r2SCAN meta-GGA run on monoclinic GaBa₂Se₄ (P2₁/c, no. 14) finished: ΔH_f = -1.69 eV per atom
r2SCAN, corrected for spin-orbit coupling run on trigonal Pb₅Ge₃O₁₁ (P3, no. 143) finished: ΔH_f = -1.49 eV per atom